Simulation summary

SnGeTe2 [Fd-3m]
functional: PET-OMAD-S (machine-learned potential)
energy relative to the ordered R3̄m structure: 0.110 meV atom⁻¹

tantalum tungsten carbide TaWC₂ [Fd3̄m]
functional: RPBE
remark: doubtful: it includes the strain energy of another functional's geometry
energy relative to the ordered R3̄m structure: 0.522 meV atom⁻¹

intermetallic RhCo [Fd3̄m]
functional: PBE
remark: doubtful: it includes the strain energy of another functional's geometry
energy relative to the ordered R3̄m structure: -12.81 meV atom⁻¹

barium strontium fluoride BaSrF₄ [Imma]
functional: PBE
energy relative to the ordered R3̄m structure: 0.051 meV atom⁻¹

Pb₂SeTe [P4/mmm], P2/m atomic arrangement with 67% mixed pairs
functional: PBEsol
energy relative to the ordered R3̄m structure: 27.47 meV atom⁻¹

magnesium zinc selenide MgZnSe₂ [P4/mmm]
functional: PET-OMat-S (machine-learned potential)
energy relative to the ordered R3̄m structure: -13.43 meV atom⁻¹

TiNbC2 [Fd-3m]
functional: PBE
remark: doubtful: it includes the strain energy of another functional's geometry
energy relative to the ordered R3̄m structure: 0.044 meV atom⁻¹

α-NaFeO2-type potassium bismuth sulfide, P2/m atomic arrangement with 50% mixed pairs
functional: PBE
remark: doubtful: it includes the strain energy of another functional's geometry
energy relative to the ordered R3̄m structure: -0.009 meV atom⁻¹

magnesium zinc oxide MgZnO₂ [Fd3̄m]
functional: LDA
energy relative to the ordered R3̄m structure: 0.320 meV atom⁻¹

L10 CoNi [P4/mmm]
functional: MEAM (force field)
energy relative to the ordered R3̄m structure: 7.601 meV atom⁻¹

PdAu [Fd-3m]
functional: LAK
remark: doubtful: it includes the strain energy of another functional's geometry
energy relative to the ordered R3̄m structure: -1.398 meV atom⁻¹

intermetallic WRu [Fd3̄m]
functional: LDA+SOC
remark: doubtful: it includes the strain energy of another functional's geometry
energy relative to the ordered R3̄m structure: -8.992 meV atom⁻¹

MgAl [P4/mmm]
functional: PBEsol
remark: doubtful
energy relative to the ordered R3̄m structure: -33.63 meV atom⁻¹

ScInN2 [P4/mmm]
functional: MACE-MPA-0+D3(BJ) (machine-learned potential)
energy relative to the ordered R3̄m structure: 13.94 meV atom⁻¹

BaSrO2 [Imma], C2/m order
functional: PBEsol
remark: doubtful: it includes the strain energy of another functional's geometry
energy relative to the ordered R3̄m structure: 13.07 meV atom⁻¹

NiFe [Fd-3m]
functional: SevenNet-0 (machine-learned potential)
energy relative to the ordered R3̄m structure: -4.487 meV atom⁻¹